Simulation summary

Q: What does r2SCAN+rVV10 give for titanium-doped ZrO<sub>2</sub>, antipolar orthorhombic phase (Pbca), dopant concentration 12.5% of cation sites (lattice-matched to the polar phase's (001) plane under 0% biaxial strain, own minimum-energy orientation, cation disorder from a single Zr<sub>28</sub>Ti<sub>4</sub>O<sub>64</sub> SQS)?
A: The ECN(Ti) is 6.5, the mean bond length at Ti sites is 2.044 angstrom, the ECN(Zr) is 6.8, the mean bond length at Zr sites is 2.145 angstrom, the ECN(O) is 3.4 and the mean bond length at O sites is 2.126 angstrom.